Simulation summary

1. Cu (space group Fm-3m, No. 225), Ag_Cu-C_i pair, 108-atom host supercell: RPBE on rescaled r²SCAN geometries (remark: not checked against measurements; only an order of magnitude, with no vibrational entropy) equilibrium log₁₀[c_pair/(c1 c2)] in dilute solution at 100 °C (c1 and c2 for unpaired atoms, all concentrations per host atom) 2.0, equilibrium log₁₀[c_pair/(c1 c2)] in dilute solution at 400 °C (c1 and c2 for unpaired atoms, all concentrations per host atom) 1.8
2. Al (space group Fm-3m, No. 225), pair of N atoms occupying interstitial sites, 108-atom host supercell: PBEsol on rescaled r²SCAN geometries (remark: not checked against measurements; takes r2SCAN's k-mesh correction, which is too large for this functional; the interaction reaches far, so further shells and periodic images may matter; only an order of magnitude, with no vibrational entropy) equilibrium log₁₀[c_pair/(c1 c2)] in dilute solution at 100 °C (c1 and c2 for unpaired atoms, all concentrations per host atom) 4.7, equilibrium log₁₀[c_pair/(c1 c2)] in dilute solution at 400 °C (c1 and c2 for unpaired atoms, all concentrations per host atom) 2.9